Simulation summary

According to r2SCAN+U+rVV10 shifted to the HSE06 gap, dittmarite-type NH4MnPO4·H2O has a direct absorption edge (α = 1 μm⁻¹) of 6.33 eV, a calculated E_onset − Eg of 1.39 eV, a direct absorption edge (α = 10 μm⁻¹) of 7.71 eV, a direct-transition absorption coefficient α(589 nm) of 0.00 per μm and a theoretical maximum power conversion efficiency of a 0.5 μm thick solar cell from direct absorption of 0.0 %.
According to r2SCAN meta-GGA, strontium calcium copper antimonide (SrCaCu2Sb2) (space group P-3m1, trigonal) has a Ca quadrupolar coupling constant CQ (absolute value) of 0.166 MHz, a highest pure quadrupole resonance frequency of calcium of 0.035 MHz, a principal component of the electric field gradient at the copper site of 7.69 ×10²¹ V/m², an electric field gradient asymmetry η at the copper nucleus of 0.00, a Cu quadrupolar coupling constant CQ (absolute value) of 40.9 MHz and a highest pure quadrupole resonance frequency of copper of 20.4 MHz.
According to r2SCAN+rVV10, CuAsS (space group R-3m) has a wavelength at the reflectance minimum of 620 nm and a reflectance at the dip minimum of 16 %.
At the r2SCAN meta-GGA level, strontium neptunium plutonium nitride (Sr2NpPuN4) (space group P2/m, monoclinic) shows an on-site magnetic moment m_Np of 2.63 μB and an on-site magnetic moment m_Pu of 3.83 μB.
According to r2SCAN meta-GGA, LaYMg intermetallic (space group Cmcm, orthorhombic) has an absorption cross section per unit volume of a small sphere in water from 400 to 700 nm of 18 μm²/μm³ and an absorption cross section per unit volume of a small sphere in water from 700 to 1350 nm of 5.2 μm²/μm³.
According to r2SCAN shifted to the HSE06 gap, RbNaScF5 (space group C2/c) has a direct absorption edge (α = 1 μm⁻¹) of 8.96 eV, a calculated E_onset − Eg of 0.21 eV, a direct absorption edge (α = 10 μm⁻¹) of 9.13 eV, a direct-transition absorption coefficient α(589 nm) of 0.00 per μm and a theoretical maximum power conversion efficiency of a 0.5 μm thick solar cell from direct absorption of 0.0 %.
According to r2SCAN meta-GGA, lithium bismuth scandium sulfide (Li4BiSc3S8) (space group R-3m, rhombohedral) has a bismuth 6s occupation number per atom of 2.0, a Bi 6s-band center vs. VBM (occupied states) of -9.52 eV, a bismuth 6p occupation number per atom of 2.1, a scandium 3d occupation number per atom of 1.6, a sulfur 3p occupation number per atom of 5.0 and a S 3p-band center vs. VBM (occupied states) of -2.37 eV.
At the r2SCAN meta-GGA level, ZrCu3Zn9 intermetallic (space group C2/m, monoclinic) shows an average QTAIM charge of Zr of 1.50 e, an average QTAIM charge of Cu of -0.32 e and an average QTAIM charge of Zn of -0.06 e.
According to r2SCAN meta-GGA, Sc8CP3Te3 (space group R-3m) has an absorption cross section per unit volume of a small sphere in water from 400 to 700 nm of 11 μm²/μm³ and an absorption cross section per unit volume of a small sphere in water from 700 to 1350 nm of 10 μm²/μm³.
According to r2SCAN meta-GGA, LiCmTi2O6 (space group Pmc21) has a volume of 11.2 Å³ per atom.
According to r2SCAN meta-GGA, ScRh5 intermetallic (space group Cmmm, orthorhombic) has a G-modulus of 113 GPa, a tensile modulus of 290 GPa, a Poisson's ratio of 0.28, a calculated density of 10.7 g cm⁻³, an incompressibility K of 224 GPa and a universal anisotropy factor AU of 0.36.
According to r2SCAN meta-GGA, NbPt3 intermetallic (space group Pmmn, orthorhombic) has a stiffness coefficient c11 of 432 GPa, a stiffness coefficient c12 of 174 GPa, a stiffness coefficient c13 of 201 GPa, a stiffness coefficient c22 of 461 GPa, a stiffness coefficient c23 of 185 GPa and a stiffness coefficient c33 of 430 GPa.